{"compound": "rhombohedral Ga₂AlBP₄", "space_group": "R3m", "system": "(11-20) biaxial strain, ε = -0.75%", "method": "PBEsol", "E_strain [meV/atom]": 1.343, "half-trace of the in-plane stress tensor (compression negative) [GPa]": -1.604}